{"formula": "wurtzite aluminium nitride", "sg": "P63mc, no. 186", "case": "substitutional Mo on the Al site (MoAl), charge 0, spin 1/2, about Cs symmetry, nucleus: N with 3 Al at 1.87 to 1.89 Å and 1 Mo at 1.98 Å, 1.98 Å from the atom with the most spin, mean of 2 alike", "xc": "r²SCAN on HSE06 geometries", "remark": "the ground state is unsure; in a test radical the isotropic part was over 25% off the all-electron value", "¹⁴N isotropic hyperfine coupling constant [MHz]": 1.39, "¹⁴N anisotropic hyperfine constant b (A∥ = a + 2b) [MHz]": 2.21}
{"formula": "boron nitride (BN)", "sg": "F-43m, no. 216", "case": "missing B atom complexed with H at an interstitial site (v_B–H_i), charge -1, spin 1/2, about Cs symmetry, nucleus: N with 4 B at 1.56 to 1.58 Å, 2.43 Å from the atom with the most spin, mean of 2 alike", "xc": "DD-PBE0 on HSE06 geometries", "¹⁴N isotropic hyperfine coupling constant [MHz]": 7.73, "¹⁴N anisotropic hyperfine constant b (A∥ = a + 2b) [MHz]": 2.80, "e²Qq/h (¹⁴N) [MHz]": 0.21, "spin-up minus spin-down electron count in the atom's Voronoi cell [electrons]": 0.043}